DFT results

Ca5Y3Mn3Ti5O24 in P1
functional: r²SCAN+U
mean atomic volume: 11.2 Å³/atom

NbHf₂C₃ in P3̄m1, #164
functional: r²SCAN+rVV10
magnetic moment per atom: 0.00 μB per atom

triclinic V₂NiO₆
functional: r²SCAN+U, with faces that a learned potential relaxed and DFT didn't
5 nm particle formation energy from slabs optimized with a machine learning potential rather than DFT: -2.033 eV atom⁻¹

Ru₄₇Co₁₆Mg in Cm, #8
functional: DFT (r2SCAN)
heat of formation: 0.13 eV atom⁻¹